monoclinic Hf2ZrS6 [Cm] | GGA-PBEsol | hole effective mass m_h* harmonically averaged over directions: 0.544 m_e | shear modulus (VRH average): 33.78 GPa | Hill Young's modulus E_H: 82.83 GPa | highest Γ-point phonon frequency of the simulation cell: 400.9 cm-1 | formation energy referenced to the C2/m phases of ZrS2 and HfS2: -0.042 meV atom⁻¹ | ν_VRH: 0.226
cubic Rb2SrOsO6 [Fm-3m] | GGA-PBEsol (remark: doubtful) | hole effective mass m_h* harmonically averaged over directions: 2.817 m_e
tetragonal Li2MgZnAs2 [P-4m2], 1/1 superlattice | MS-PBEl | hole effective mass m_h* harmonically averaged over directions: 0.214 m_e
antiperovskite K3OBr | GGA-PBEsol | hole effective mass m_h* harmonically averaged over directions: 1.164 m_e | shear modulus (VRH average): 14.03 GPa | Hill Young's modulus E_H: 34.69 GPa | C11: 49.24 GPa | C12: 8.22 GPa
tetragonal Ba2GaTaO6 [P4/mmm] | GGA-PBEsol (remark: doubtful) | hole effective mass m_h* harmonically averaged over directions: 1.406 m_e
orthorhombic Sr3SSe2 [Immm] | GGA-PBEsol | hole effective mass m_h* harmonically averaged over directions: 0.430 m_e | shear modulus (VRH average): 30.81 GPa | Hill Young's modulus E_H: 76.05 GPa | ν_VRH: 0.234 | isotropic aggregate V_P: 4.516 km s⁻¹
monoclinic AsSI (arsenic sulfoiodide) [P21/m] | rVV10 | hole effective mass m_h* harmonically averaged over directions: 0.628 m_e
LiScSeTe [P3m1] | GGA-PBEsol | hole effective mass m_h* harmonically averaged over directions: 0.282 m_e | C11: 76.91 GPa | C12: 26.99 GPa | C13: 24.35 GPa | C33: 63.83 GPa
orthorhombic HgZn2S2Se [Imm2] | GGA-PBEsol | hole effective mass m_h* harmonically averaged over directions: 0.181 m_e | shear modulus (VRH average): 24.51 GPa | Hill Young's modulus E_H: 65.62 GPa | ν_VRH: 0.339 | isotropic aggregate V_P: 4.114 km s⁻¹
orthorhombic RbSr2TaO5 [Immm] | HSE (remark: doubtful) | hole effective mass m_h* harmonically averaged over directions: 2.666 m_e
Cs4IF3 [Pm-3m] | DFT-LDA | hole effective mass m_h* harmonically averaged over directions: 0.611 m_e | shear modulus (VRH average): 7.80 GPa | Hill Young's modulus E_H: 20.56 GPa | highest Γ-point phonon frequency of the simulation cell: 164.5 cm-1 | ν_VRH: 0.318 | isotropic aggregate V_P: 2.634 km s⁻¹
orthorhombic Na4InI5 [Immm] | r2SCAN+D4 | hole effective mass m_h* harmonically averaged over directions: 0.501 m_e